First-principles data

| Formula | Symmetry | Case | Functional | Remark | Result |
|---|---|---|---|---|---|
| substitutional Ni on Al sites at the Σ3 (111)[11̄0] STGB in CsCl-structured RuAl | - | solute concentration per unit boundary area: 3.24 nm⁻² | LDA + Landauer transport | the same calculation in r2SCAN missed its lab check on pure metals' clean boundaries; may not be converged; its magnetic state is unsure | solute-induced increase in specific grain boundary resistance 0.37 fΩ m²; RA 1.86 fΩ m²; mean electron reflectance 72.0 %; Landauer conductance per unit cross-sectional area 0.3877 ×10¹⁵ S/m² |
| CoSi₂(111) with Si–Co–Si trilayer termination and 16.4 S atoms nm⁻² adsorbed on the initially clean surface | - | reaction 1/2 S2(g) → S(surface), cell area 1.10 nm² | RPBE//r2SCAN+rVV10 | not checked against measurements; a rebuilt layer, which a real surface needn't reach | average ΔE of reaction over the coverage range from zero to the present coverage -1.22 eV; interval-averaged reaction energy (coverage from 12.8/nm² to the current coverage) -0.99 eV |
| oxygen-vacancy–nitrogen complex near the interface of SiO₂-capped polar Al₀.₂₅Ga₀.₇₅N | - | interface 1, a-SiO₂ on the metal face of Al₀.₂₅Ga₀.₇₅N(0001), 1.0 Å into the SiO₂ | HSE | one site in one model | net spin magnetic moment in charge state +2 1 μ_B; minimum bond length at the N atom (N–O bond), charge state +2 1.354 Å; intrinsic atomic orbital (IAO) partial charge of N in charge state +2 -0.30 e; largest atomic Hirshfeld spin population, on N, charge state +2 0.62 μ_B |
| TaSi2 | P6222 | Cd on Si's site, rich limits set by the pure elements or spontaneous vacancies, ignoring other compounds | optB86b-vdW on r2SCAN geometries | not checked against measurements | solution energy of Cd under Ta-rich conditions, relative to bulk Cd 1.31 eV; solution energy of Cd under Si-rich conditions, relative to bulk Cd 1.99 eV |
| hexagonal niobium mononitride | P6̄m2, #187 | Ga diffusing by the vacancy mechanism, Nb sublattice, paired with V_Nb, rich limits at the elemental references or the onset of spontaneous vacancy formation, other compounds not considered | optB86b-vdW on r2SCAN geometries | the same calculation in r2SCAN missed its lab check; diffusion in real samples may be far faster | activation energy of diffusion with equilibrium vacancies, Nb-rich 6.03 eV; activation energy of diffusion with equilibrium vacancies, N-rich 3.36 eV |
| CH3CHI adsorbed on Ru(0001) precovered with 1.9 (MeCp) per nm² | - | 1.59 nm² cell | r2SCAN+rVV10//rev-vdW-DF2 | the same calculation in rev-vdW-DF2 missed its lab check on clean surfaces; an adsorbed state may be short-lived | formation energy relative to CH₄(g), HI(g) and H₂(g) 2.14 eV |
| amorphous Al2O3 with 7.2 OH per nm² | - | O atom (bonded to C and Hf; O-C 1.42 Å, O-Hf 1.94 Å) of intact adsorbed Hf(OtBu)4, coverage 0.45 per nm² | PBEsol ΔSCF on r2SCAN+rVV10 geometries | its lab check passed, but had no case like this; one small patch, and a learned potential made the glass; the surface is metastable, as it has a lower form; partly dissociated, with a bond stretched by over 18%; a bond of the surface opens | EB(O 1s) (adsorbate-free surface E_vac = 0, calibrated to one experimental line) 536.10 eV; XPS chemical shift of O 1s from the substrate component 0.06 eV |
| monoclinic ZrO2 | P21/c | N on O's site, on the O site with 3 Zr neighbours at a mean 2.09 Å, net spin 0 μB at charge +3 and 1 μB at charge +2, in a metastable form at charge +2 | r2SCAN + one-dimensional multiphonon theory with HSE06 coupling | one charge is never the lowest (negative U); the spin is unsure; a lower electronic state was found; one vibration describes it poorly; from an extrapolated curve; near or past the s-wave limit, so it only shows fast capture; such values missed their lab check badly, and real capture can be far faster | electron-capture cross section of the +3 charge state at 300 K, direct multiphonon process 4.1e-13 cm² |